DFT results

Y4PdZn (F-43m, #216)
functional: r2SCAN meta-GGA
heat of formation: -0.4 eV per atom

magnesium hafnate (R3c, #161)
functional: Boltzmann equation in r²SCAN
off-diagonal share of the lattice thermal conductivity at room temperature from r2SCAN Boltzmann transport: 2.29 %
max/min LTC anisotropy at room temperature (DFT-r2SCAN + BTE): 1.19
minimum principal component of κph(300 K) from the BTE at the r²SCAN level: 11.36 W/m-K
average frequency-normalised phonon linewidth at room temperature (Boltzmann transport, r2SCAN): 1.33 %
average lattice thermal conductivity at room temperature (r2SCAN): 12.1 W/m-K

HfV2O6 (Pbcn, #60)
functional: r²SCANh
cell volume per atom: 10 Å^3/atom

ZnBe3Te4 (R3m)
functional: HSE06 hybrid DFT
calculated band-gap energy: 2.5 eV

Ho2Pt (Pnma)
functional: r2SCAN meta-GGA
bulk modulus K: 78 GPa

orthorhombic bismuth orthotantalate
functional: HSE06, on the structure from r²SCANh
high-frequency dielectric constant (HSE06): 4.98

ordered Mg0.2Zn0.8S (Cmc2_1, #36)
functional: TASK
calculated Eg^dir − Eg (TASK): 0.00 eV

praseodymium monosilicide (Pnma, #62)
functional: a calculation of the electrons' pair interaction (RPA screening on LDA's bands)
screened Coulomb parameter N(EF)⟨W⟩_FS: 0.33

sphalerite (zinc(II) sulfide), temperature: 300
functional: DFT (PBEsol)
PBEsol phonon thermal conductivity in the c direction at room temperature from the Boltzmann transport equation: 40.90 W/m-K
experiment: thermal conductivity 0.27 W/(cm K), or 27 W/(m K) (cubic, 300 K)

Zr2CS MAX phase (P63/mmc)
functional: r²SCAN with the coupling to phonons
Sommerfeld constant from r2SCAN with any spin-orbit coupling correction included: 1.81 mJ/(mol K²)

BaGe2O5 (Pbam)
functional: HSE06 hybrid DFT
magnetic moment: 0.0 μ_B/atom

Ba3Ta4O12 (Im-3m, #229)
functional: Eliashberg theory (on r²SCAN's linear response, with PBEsol's spin-orbit correction)
Sommerfeld constant from r2SCAN with any spin-orbit coupling correction included: 10.02 mJ/(mol K²)
Tc (anisotropic Eliashberg, r2SCAN, any SOC correction included): 0.0 K
total EPC strength: 0.21
isotropic Eliashberg Tc (r2SCAN, SOC-corrected where applicable): 0.0 K
λ × mean-squared phonon energy from r2SCAN (SOC correction included, if any): 498 meV²
electron-phonon-coupling-weighted log-average phonon energy: 37.6 meV

ZrAuGa (P-6m2, #187)
functional: r²SCAN, for the best-conducting or the mean polarisation
remark: above a zero of ε1 at 0.43 eV that is too damped to count
energy of the first plasmon for the polarisation of highest conductivity or averaged over polarisations: 14.01 eV

NbNiSi(112) (Pnma, #62), no spin
functional: r2SCAN meta-GGA
workfunction: 4.6 eV

Mo5Cr11 (Pm, #6)
functional: DFT-LDA
density: 8.90 g cm⁻³
DOS at the Fermi level: 0.728 per eV per atom

Li4Pd3 (R-3m)
functional: vdW-DF-cx
magnetic moment: 0.0 μ_B/atom

BaAg2(10-11) (Imma, #74)
functional: r2SCAN meta-GGA
workfunction: 2.8 eV

ordered Mg0.75Hg0.25S (P-43m, #215)
functional: HSE06 hybrid DFT
cell volume per atom: 23 Å^3/atom

BaW2O6 (Cmcm, #63)
functional: HSE06 hybrid DFT
maximum on-site magnetic moment: 0.22 Bohr magnetons
saturation magnetization: 0.09 T

SrPb2SnTe4 (P4/mmm)
functional: HSE06 hybrid DFT
calculated band-gap energy: 1.0 eV

VNiP (Pnma), (111) surface
functional: r2SCAN meta-GGA
workfunction: 4.3 eV

ZnBeTe2 (P-4m2)
functional: Boltzmann equation in r²SCAN
off-diagonal share of the lattice thermal conductivity at room temperature from r2SCAN Boltzmann transport: 0.20 %
max/min LTC anisotropy at room temperature (DFT-r2SCAN + BTE): 1.20
minimum principal component of κph(300 K) from the BTE at the r²SCAN level: 17.65 W/m-K
r2SCAN average phonon linewidth-to-frequency ratio at room temperature: 0.5 %
isotropic average of the lattice thermal conductivity tensor at room temperature (Boltzmann transport, r2SCAN meta-GGA): 20.05 W/m-K

Nd2RuC4(010) (Ibam, #72)
functional: r2SCAN meta-GGA
workfunction: 2.1 eV

ordered GaSb0.75As0.25 (I-42m, #121)
functional: r²SCAN+rVV10
cell volume per atom: 27 Å^3/atom